Calculated properties

According to r²SCAN+U shifted to the HSE06 gap, Na₂SrVO₉P₂ (Pnma, orthorhombic) has a RI at 589 nm (along a) of 1.70, a n (E ∥ b, λ = 589 nm) of 1.68 and a refractive index along the c axis at 589 nm of 1.77.
At the DFT (r2SCAN) level, Hf2Nb2Zn (I4/mmm) shows a spectral position of the reflectivity minimum of 510 nm and a reflectance at the dip of 50 %.
At the r²SCAN+rVV10 level, C₄H₇ClN₂Na₂O₄S (Imma, orthorhombic) shows a B/G ratio of 2.25, a longitudinal wave speed cL of 4.84 km s⁻¹, a transverse sound velocity of 2.56 km s⁻¹, an average elastic wave velocity vm of 2.86 km s⁻¹, a Debye temp. of 381 K and a glass limit of κ_lat of 1.1 W/m·K.
According to DFT (r2SCAN), Ga₄RhHf (Cmcm, orthorhombic) has an average volume per atom of 16.5 A^3/atom.
According to DFT (r2SCAN), ZnMg₁₁Ca (C2/m, monoclinic) has a principal component of the electric field gradient at the calcium site of 0.56 ×10²¹ V/m², an asymmetry parameter η of the Ca EFG tensor of 0.63, a magnitude of e²qQ/h at the Ca site of 0.551 MHz, a highest NQR transition frequency for Ca of 0.113 MHz, a principal component of the electric field gradient at the zinc site of -1.45 ×10²¹ V/m² and an asymmetry parameter η of the Zn EFG tensor of 0.05.
According to DFT (r2SCAN), α-Ti has a reflectivity at 450 nm of 58 %, a reflectivity at 550 nm of 60 %, a reflectivity at 633 nm of 65 % and a reflectivity at 650 nm of 64 %.
At the DFT (r2SCAN) level, BaPdPtAl (R3m) shows a lightness in the CIE L*a*b* color space of 77, an a* value of 1, a CIELAB b* of 9 and a CIE 1976 a,b chroma of 9.
At the DFT (r2SCAN) level, MoGd₂O₆ (I-42m, tetragonal) shows an average volume per atom of 14.8 A^3/atom.
At the DFT (r2SCAN) level, OsK₂Rb₂O₄ (C2/m, monoclinic) shows an Os spin moment magnitude (with SOC) of 0.78 μB.
According to DFT (r2SCAN), PdRu₃Zr₄ (Pmmm, orthorhombic) has a single-crystal elastic constant C11 of 306 GPa, a single-crystal elastic constant C12 of 121 GPa, a single-crystal elastic constant C13 of 119 GPa, a single-crystal elastic constant C22 of 270 GPa, a single-crystal elastic constant C23 of 142 GPa and a single-crystal elastic constant C33 of 273 GPa.
At the r²SCAN+rVV10 level, La5Au2N2 (Ima2) shows an E_form of -1.06 eV atom⁻¹.
According to DFT (r2SCAN), Cu₃Pt₂Ni₂ (C2/m, monoclinic) has a largest on-site spin moment (sphere-integrated) of 0.79 μB.
At the r²SCAN+rVV10 level, CaKAsCl₆ (P312, trigonal) shows an average Bader volume of K of 21.7 Å3, an average Bader volume of Ca of 13.1 Å3, an average Bader volume of As of 14.0 Å3 and an average Bader volume of Cl of 34.5 Å3.
According to hybrid DFT (HSE06), VMgO₃ (Cmcm, orthorhombic) has a calculated E_gap of 4.20 eV.
According to DFT (r2SCAN), Sn₃Zr₁₀Sb₃ (P-62m, hexagonal) has a D(EF) with spin-orbit interaction of 0.62 per eV per atom.
At the r²SCAN+rVV10 level, C₁₄H₁₉NO (Pc, monoclinic) shows an occupation n_2p per N atom of 3.8 and an occupied N 2p band centre relative to the VBM of -4.06 eV.